1. Zr2N2Te in P63/mmc, (11-20) surface, 5.5 Å film: DFT (LDA) calculated Eg (direct) 0.655 eV
2. Ni4Cu3 in I4/mmm, No. 139, (100) surface plane, 3.7 Å thick layer: PBEsol+DMFT calculated band gap 0.00 eV
3. Hf4O in C2/c, No. 15, substitutional W impurity at the Hf site (14-fold site), 1-in-24 replacement: DFT-r2SCAN substitution energy 2.10 eV
4. Pt3Si in C2/m, No. 12, (010) surface plane, 3.9 Å thick layer: DFT-PBEsol work function Φ 5.24 eV